1. Y2N (R-3m): r2SCAN+D4 magnetic moment 0.00 μB/atom